DFT results

At the RPBE level, the (110) surface of In7AlSb8 in F-43m (remark: on the In3AlSb4 side of (110), nearest to Al, at a higher saddle than the lowest, with the bond at 1.35 Å) shows a transition-state energy E_TS for dissociative adsorption of CO2 with the RPBE functional of 1.98 eV.

According to RPBE, the (10-1) surface of Tm2GaGe in P21/m (remark: on (10−1), C next to Ga and Tm, O to Tm, at a higher saddle than the lowest, with the bond at 1.76 Å) has a transition-state energy E_TS for dissociative adsorption of CO2 with the RPBE functional of -0.79 eV.